Simulation summary

r2SCANh predicts that Ti3Sn2O10 (space group Cmm2) has a total magnetic moment per atom of 0.00 μ_B/atom.
r2SCANh gives ordered Ba0.2Sr0.8O (space group C2/m) a total magnetic moment per atom of 0.00 μ_B/atom.
DFT-PBEsol gives MoAl12 (space group Im-3) a total magnetic moment per atom of 0.00 μ_B/atom.
r2SCAN+D4 predicts that 1T-titanium diselenide has a total magnetic moment per atom of 0.00 μ_B/atom.
r2SCAN+rVV10 gives K2TiTeS2 (space group Cmcm) a total magnetic moment per atom of 0.00 μ_B/atom.
DFT (r2SCAN) gives ordered Ga0.5Al0.5As0.5P0.5 (space group R3m) a total magnetic moment per atom of 0.00 μ_B/atom.
DFT (r2SCAN) predicts that TmCoSi2 (space group Cmcm) (remark: 4f moments left out) has a total magnetic moment per atom of 0.00 μ_B/atom.
HSE06+D3 predicts that HfSeS (space group P3m1) has a total magnetic moment per atom of 0.00 μ_B/atom.
hybrid DFT (HSE06) predicts that Cu2HgSnSeS3 (space group Cm) has a total magnetic moment per atom of 0.00 μ_B/atom.
hybrid DFT (HSE06) gives Cu2SiTe3 (space group Cc) a total magnetic moment per atom of 0.00 μ_B/atom.
r2SCAN+rVV10 predicts that SrCu3Se3 (space group R-3) has a total magnetic moment per atom of 0.00 μ_B/atom.
hybrid DFT (HSE06) gives CuSiAsS (space group R3m) a total magnetic moment per atom of 0.00 μ_B/atom.
r2SCAN+rVV10 gives LaBiS3 (space group P2_1/m) a total magnetic moment per atom of 0.00 μ_B/atom.
r2SCAN+rVV10 gives RbTe (space group P6_3/mmc) a total magnetic moment per atom of 0.00 μ_B/atom.
r2SCANh predicts that tantalum pentoxide (Ta2O5) (space group C2) has a total magnetic moment per atom of 0.00 μ_B/atom.
DFT (r2SCAN) predicts that Fe7GaAl4 (space group Cm) (remark: the magnetic order is undecided) has a total magnetic moment per atom of 0.00 μ_B/atom.
r2SCANh gives pseudocubic Si3P4 (space group P-43m) a total magnetic moment per atom of 0.00 μ_B/atom.
r2SCAN+rVV10 gives Sr2CdSbP (space group Cmc21) a total magnetic moment per atom of 0.00 μ_B/atom.
r2SCAN+U gives TaV3O6 (space group R3) a total magnetic moment per atom of 0.20 μ_B/atom.
DFT (r2SCAN) gives CaPbTi2O6 (space group Amm2) a total magnetic moment per atom of 0.00 μ_B/atom.
DFT (r2SCAN) gives Sc3Ir2Cu (space group Cmmm) a total magnetic moment per atom of 0.00 μ_B/atom.
r2SCAN+rVV10 gives Ag2MgSiTe4 (space group I-42m) a total magnetic moment per atom of 0.00 μ_B/atom.
DFT (LDA) predicts that LaGeBi (space group Cmcm) has a total magnetic moment per atom of 0.00 μ_B/atom.
DFT (r2SCAN) predicts that Ba2MgCd6 (space group P-3m1) has a total magnetic moment per atom of 0.00 μ_B/atom.